## rubidium cerium gold sulfide (RbCeAuS₃) (Cmcm)
r²SCAN+rVV10 shifted to the HSE06 gap results
n_∞: 2.57
electronic part of the relative permittivity (ε_el): 6.63
n(589 nm): 3.43
Δn (long-wavelength limit): 0.458
birefringence (λ = 589 nm): 1.329
direct optical absorption onset E_onset at 1 μm⁻¹: 2.02 eV

## potassium thallium neptunium fluoride (K₂TlNpF₈) (I4̄m2)
r²SCAN shifted to the HSE06 gap results
n_∞: 1.72
electronic part of the relative permittivity (ε_el): 2.95
n(589 nm): 1.79
Δn (long-wavelength limit): 0.067
birefringence (λ = 589 nm): 0.403
direct optical absorption onset E_onset at 1 μm⁻¹: 1.93 eV

## strontium calcium chloride (Sr₂CaCl₆) (P4₂/mnm)
r²SCAN+rVV10 shifted to the HSE06 gap results
n_∞: 1.62
electronic part of the relative permittivity (ε_el): 2.63
n(589 nm): 1.64
Δn (long-wavelength limit): 0.024
birefringence (λ = 589 nm): 0.025
reciprocal dispersive power: 47

## cesium calcium telluride (Cs₂CaTe₂) (Ibam)
r²SCAN+rVV10 shifted to the HSE06 gap results
n_∞: 1.99
electronic part of the relative permittivity (ε_el): 3.95
n(589 nm): 2.10
Δn (long-wavelength limit): 0.032
birefringence (λ = 589 nm): 0.047
reciprocal dispersive power: 12